- Na3Mn5Ge6O20 in P-1: r2SCAN+U magnetic moment 0.00 μB/atom
- Sr16Rh8Ta7AsO48 in I4/m: r2SCANh magnetic moment 0.00 μB/atom
- Mg2B2O5 in P-1: HSE06 magnetic moment 0.00 μB/atom
- tetragonal ThAl$_{12}$ in I4/mmm: r²SCAN magnetic moment 0.00 μB/atom
- η-Ta2N3 in Pnma: r²SCAN magnetic moment 0.00 μB/atom
- tetragonal MnNi$_{4}$ in I4/m: r2SCAN+rVV10 magnetic moment 1.29 μB/atom [measured: Ni0.8Mn0.2 (alloy): saturation moment per atom 0.43 μB (96 K, at elevated temperature, not extrapolated to 0 K, magnetization)]
- orthorhombic RbErZnSe$_{3}$ in Cmcm: r2SCAN+rVV10 (remark: 4f moments left out) magnetic moment 0.00 μB/atom
- PbCu16Zn7Si8S32 in Cm: r2SCANh magnetic moment 0.00 μB/atom
- tetragonal LaMg$_{8}$Al$_{4}$ in I4/mmm: r²SCAN magnetic moment 0.00 μB/atom
- HfZrS6 in Pm: optB86b-vdW magnetic moment 0.00 μB/atom
- monoclinic K$_{16}$ZrSi$_{7}$Se$_{8}$S$_{16}$ in Cm: r2SCAN+rVV10 magnetic moment 0.00 μB/atom
- trigonal CoCu$_{3}$Al$_{6}$ in P3m1: r²SCAN magnetic moment 0.00 μB/atom